First-principles data

Task: estimate the DLPNO-CCSD(T)/CBS//B3LYP-D4 plus ωB97M-V/SMD solvation result for the aqueous reaction HF + Zn(OH)(SeH)(H2O)2 → ZnF(OH)(H2O)2 + SeH2 (undissociated molecules at 1 mol/L in pure water, no explicit solvent) (remark: checked against only a few measurements; the continuum hydrates HF too weakly).
Answer: change in Gibbs energy on reaction at 25 °C 12.4 kJ/mol

Task: estimate the LC-ωPBE-D3(BJ)/SMD//B3LYP-D4 result for Ge–O bond cleavage in Ge(OH)-OGeOH (a cluster model of GeO) by HF together with H₃O⁺ in aqueous solution (associative alternative to the most favorable pathway found, 1 M etchant as a preformed complex, 3 added explicit waters) (remark: this method missed its lab check; rough, as a constrained structure stands in for a saddle).
Answer: ΔG‡(25 °C, largest rise from reactants or any earlier minimum) 26.5 kJ/mol

Q: What does detailed balance with unit sticking on r2SCAN+rVV10//rev-vdW-DF2 give for SiBrI3 adsorbed on Mo/Si-terminated tetragonal MoSi2(110) (remark: the same calculation in rev-vdW-DF2 missed its lab check on binding energies)?
A: The log₁₀ of the desorption rate coefficient in s⁻¹ at 200 °C is -14.2, the log₁₀ of the desorption rate coefficient in s⁻¹ at 300 °C is -8.7 and the log₁₀ of the desorption rate coefficient in s⁻¹ at 400 °C is -4.9.

Q: What does HSE06 on r2SCAN+rVV10 geometries give for cubic zinc-blende BeO with 50% of the cations substituted by Zn (fully relaxed, single Be₂₄Zn₂₄O₄₈ SQS) (remark: not checked against measurements)?
A: The energy relative to the wurtzite phase is 16.5 meV per formula unit.

Task: estimate the GGA-PBEsol result for the band of the Si-Cl stretch of Cl bonded to Si (mixed with the motion of the slab's own bonds; one mode per cell) at the reacting site after the step SiCl4(g) → SiCl3* + Cl* (at two bonded surface atoms (bare Si and bare Si)) on Si(110) slab with H atoms on the remaining surface sites (lateral cell size 1.3 nm²) (remark: the product may have lower forms).
Answer: band position (harmonic approximation) 502 cm⁻¹

Q: What does r2SCAN+rVV10 give for an α-In₂Se₃-type monolayer of GaInS₃ (S-Ga-S-In-S from the bottom) (reversed form, fourfold metal above, in the cell of the polar form with fourfold metal below) (remark: not checked against measurements)?
A: The computed band-gap energy is 2.04 eV.

Q: What does RPBE on rescaled r2SCAN geometries give for the W_Ru-C_i pair in Ru in P6₃/mmc, hexagonal (96-site supercell, pair separation 4.54 Å, 1 common host neighbor, C coordinated by 6 Ru) (remark: not checked against measurements; may not be converged with the k-mesh)?
A: The binding energy Eb (positive values indicate an attractive interaction) is 0.003 eV.

Task: estimate the GGA-PBEsol result for the band of the Ga-O stretch of OH bonded to Ga (one mode per cell) at the reacting site before the step O-H* + O-SiH3* → (O)2SiH2* + H2 (earlier: SiH3(NiPr2) binds at O-H and loses NiPr2 as HNiPr2) on a-InGaZnO₄ with 6.9 surface OH sites per nm² (lateral cell size 1.2 nm²) (remark: not checked against measurements; one small patch, and a learned potential made the glass; rough, from few k-points).
Answer: IR intensity per cell summed over both in-plane directions 150 km/mol

Task: estimate the RPBE on r2SCAN geometries result for one impact of a neutral 50 eV Ar atom on β-Si3N4(0001) with 6.0 NH2 and 6.0 NH per nm², after 6.0 exchanges per nm² of NH2 for Cl (incident along the normal, aimed at a point 0.1 Å from the highest Si atom, on a line that passes 1.00 Å from Cl 1.7 Å above the top and 0.10 Å from Si 0.1 Å below the top, slab at 0 K, at the moment of the greatest force on the projectile) (remark: not checked against measurements; one trajectory, not a mean).
Answer: relative potential energy (reference: substrate at rest, projectile far from the surface) 16.24 eV

Task: estimate the r2SCAN ΔSCF result for an O atom (of a hydroxyl; neighbours Ga at 1.87 Å (which has 4 O), In at 2.25 Å (6 O); H at 0.971 Å; 0.97 Å from the defect) at interstitial H (charge +1; as a hydroxyl; nearest metals Ga at 2.3 Å, In at 2.8 Å, Ga at 3.0 Å, Zn at 3.1 Å and Ga at 3.2 Å) in amorphous mixed oxide of indium, gallium and zinc in the atomic proportions 1:4:1 (remark: a learned potential made the glass; includes a lasting rearrangement of the glass; without the cell's charged background, about 0.2 eV higher per unit of positive charge).
Answer: O 1s core-level binding energy shift relative to the O average in the defect-free film 1.41 eV

Task: estimate the DD-PBE0 on HSE06 geometries result for substitutional Zn on the Al site neighboring an Al vacancy (ZnAl–VAl) in 2H-AlN (charge 0, spin 1, about Cs symmetry, nucleus: Al with 4 N at 1.87 to 1.88 Å, 5.11 Å from the atom with the most spin, mean of 2 alike) (remark: the ground state is unsure; may be spin-contaminated; the isotropic part lacks core polarization).
Answer: ²⁷Al Fermi contact coupling A_iso -14.5 MHz and b(²⁷Al) = (A∥ − A_iso)/2 0.67 MHz

Task: estimate the ωB97M-V/SMD//B3LYP-D4 result for aqueous-phase H₂SO₅ oxidation of the Si-H bond in SiF₃-H (stepwise oxidation by 1 molar preassociated etchant with 3 added explicit waters) (remark: this method missed its lab check).
Answer: relative electronic energy of the pre-reactive complex (separated reactants set to zero) -14.9 kJ/mol, ΔE_elec of TS1 (Si–O formation, H transfer) vs. separated reactants 9.4 kJ/mol, electronic energy change on forming the intermediate adduct from the isolated reactants -3.4 kJ/mol, second-TS electronic energy referenced to the separated reactants, H-O forms, Si-H breaks, O-O breaks and H transfer 54.4 kJ/mol and electronic energy of the post-reactive complex measured from the reactants at infinite separation -488.6 kJ/mol

Q: What does PBEsol on HSE06 geometries give for substitutional Cl on the O site neighboring substitutional Sc on the Zr site (ClO–ScZr) in m-ZrO₂ (charge -1, spin 1/2, on the O site with 3 Zr at a mean 2.09 Å, about C1 symmetry, nucleus: Zr with 7 O at 2.05 to 2.30 Å, 3.29 Å from the atom with the most spin) (remark: hardly checked against measurements for such a metal; much of the isotropic part may be the PAW potential's error; the isotropic part is numerically unsure by about 3 MHz; the orbital term is left out, and may be large; the isotropic part lacks core polarization)?
A: The isotropic ⁹¹Zr HFCC is 5.35 MHz.

Q: What does r2SCAN+rVV10 on rev-vdW-DF2 geometries give for an ordered monolayer of the carboxylic acid C12H24O2 (R-COOH → RCOO* + ½ H2, R = undecyl) on bare Ni(111) (5.5 molecules per nm², 2 per cell) (remark: not checked against measurements; uncertain by about 0.2 μB)?
A: The adsorption-induced change in the spin magnetic moment of the ferromagnetic slab is 0.0 μB per molecule.

Q: What does PBEsol on HSE06 geometries give for substitutional Ga on the Al site neighboring substitutional Ga on the Al site (GaAl–GaAl) in corundum (Al₂O₃) (charge +1, spin 1/2, about C1 symmetry, nucleus: Al with 6 O at 1.85 to 1.97 Å, 3.31 Å from the atom with the most spin) (remark: the sign means little, as η is near 1)?
A: The e²qQ/h of ²⁷Al is 1.72 MHz.

Task: estimate the PBEsol (partly with r2SCAN force constants) + T-matrix result for substitutional Pb on the Ga site (PbGa) in wurtzite GaN (defect charge of -1) (remark: not checked against measurements; the defect's scattering is probably a little low; a charged defect's resonance can depend on the cell's size).
Answer: ν_res, lowest resonant scattering frequency of phonons, sharp or broad, from phase shifts 1.9 THz

Task: estimate the transition-state theory on rev-vdW-DF2//r2SCAN+rVV10 result for the ligand transfer F* + HCOOH → HCOO* + HF, which hands HCOO to a top Sc atom (originally bonded to 5 F) on ScF3(100) at its fivefold site (1.62 nm² cell) (remark: r2SCAN+rVV10 missed its lab check on barriers; a lower path may exist).
Answer: lg(r/s⁻¹) per free surface site at 350 °C, starting from the gas at a pressure of 1 Torr -1.3, log10 of the surface reaction rate constant in s⁻¹ at 150 °C, from the adsorbed state -7.5, log10 of the surface reaction rate constant in s⁻¹ at 250 °C, from the adsorbed state -3.7 and log10 of the surface reaction rate constant in s⁻¹ at 350 °C, from the adsorbed state -1.1

Task: estimate the HSE06 result for interstitial silver near the interface between amorphous HfO₂ and the underlying amorphous InGaZn₄O₇ (3.7 Å into the amorphous InGaZn4O7 from interface 2, bonded to 4 O at charge +5, bonded to 3 O + 3 Zn at charge +1, Fermi level at the VBM of amorphous InGaZn4O7, against fcc Ag) (remark: one site in one model; a hybrid's energy for a metal is a doubtful reference; not checked against measurements).
Answer: ΔHf (q = +1) -1.13 eV

Task: estimate the rev-vdW-DF2 result for the reaction Si₂Cl₆* → SiCl₂SiCl₃* + Cl* on Ni/Si-terminated NiSi(111) precovered with 5.2 Cl per nm² (simulation cell of 1.16 nm² in the surface plane) (remark: the barrier may be too high, as the path starts above the reactants' lowest state; the layer rearranges into a higher form than its reference, and a lower one may exist; the search may have missed a lower arrangement of the layer).
Answer: TS Si···Cl distance (bond cleavage) 2.34 angstrom, ν_imag of the transition state (magnitude, slab frozen) 113 cm⁻¹, net Bader charge of the adsorbate at the transition state -0.24 e and ZPE correction to Ea,fwd -0.02 eV

Task: estimate the r²SCAN result for substitutional vanadium on the Ti site in anatase (TiO₂) (total spin moment of 1 μB in the 0 charge state and 2 μB in the -1 charge state) (remark: this method missed its lab check).
Answer: charge-state transition level (0/-1) referenced to the VBM 2.43 eV and charge-state transition level (0/-1) under the CBM 0.09 eV

Q: What does r2SCAN+rVV10 give for the etch step (*Ge)2(*GeBr)GeBr + Br(g) → Ge-Br-Ge, with the radical bridging the two atoms whose bond has parted (Br• breaking the Ge-Ge dimer bond) on dimer-reconstructed Ge(100)-(2×1) surface with each dimer atom capped by one Br (lateral cell area of 1.28 nm²) (remark: not checked against measurements; its electronic state is in doubt; without the halogen atom's spin-orbit coupling)?
A: The E_ads before reaction (negative = bound) is -0.40 eV.

Q: What does DLPNO-CCSD(T)/CBS//B3LYP-D4 plus ωB97M-V/SMD solvation give for HF-mediated Si–O bond scission in the SiO₂ model cluster SiF₃-OSiH₃ in water (2 additional explicit water molecules, 1 M etchant, associative mechanism) (remark: this method missed its lab check)?
A: The Gibbs free energy of the reactant complex relative to the separated reactants at 25 °C is 27.8 kJ/mol, the G(TS1) − G(separated reactants) for Si–F bond formation with H transfer at 25 °C is 42.1 kJ/mol, the G_rel of the 1st intermediate (adduct, T = 25 °C, referenced to separated reactants) is 22.8 kJ/mol, the ΔG‡ of TS2 (Si–O bond making with H transfer, 25 °C) measured from the separated reactants is 58.5 kJ/mol, the ΔG(IM2) relative to isolated reactants (adduct, T = 25 °C) is 16.5 kJ/mol and the Gibbs free energy of TS3 (Si-O bond cleavage) relative to the separated reactants at 25 °C is 42.6 kJ/mol.

Task: estimate the optB88-vdW//rev-vdW-DF2 result for CO2 adsorbed on Si-terminated Mo3Si(110) precovered with 17.0 O per nm² (1.35 nm² cell) (remark: the same calculation in rev-vdW-DF2 missed its lab check on clean surfaces; the surface itself rearranges; the layer rearranges into a lower form than its reference; an adsorbed state may be short-lived; the layer has a lower arrangement that the search missed; the search may have missed a lower arrangement of the layer; may include a further rebuilding of the surface; it binds differently on the clean surface).
Answer: change in adsorption energy relative to the clean surface (positive = weaker binding) 0.06 eV

Task: estimate the r2SCAN+rVV10 on r2SCAN geometries result for interstitial Ir in a-SiOₓ with stoichiometry parameter x = 1.5 (q = +2, midgap Fermi level, mean over the most stable site in each supercell) (remark: not checked against measurements; the glass is a bond-switching model; the glass settled further in some cells).
Answer: E_sol vs. bulk Ir 4.19 eV and dissolution energy with respect to a free Ir atom -3.38 eV